Computed values

Ca3Cd2As4 in C2/m by r2SCAN meta-GGA → density 4.915 g/cm^3, mean nearest-neighbour distance 2.755 Å, lattice parameter a 15.68 Å, b 4.347 Å, c lattice constant 6.946 Å, cell angle beta (conventional cell) 113.0 deg